[RPBE//rev-vdW-DF2] reaction Ni(CH2CHCH2)(Cp)* → Ni(cyclo[CCHCHCHCH])(CH2CHCH2)* + H* on Al/Ni-terminated NiAl(110) precovered with 0.6 Ni(Cp) per nm², supercell area of 1.64 nm² (remark: DFT didn't follow the whole path; the reactant is unbound in this method, so this means little): activation barrier from the adsorbed reactant = 1.25 eV
[HSE06] Re2SbO6 in C2/c, no. 15, r2SCAN-relaxed structure, b < c < a: product ρλ of resistivity and mean free path (constant mean free path, from the conductivity's mean over directions) = 29.9 ×10⁻¹⁶ Ω m²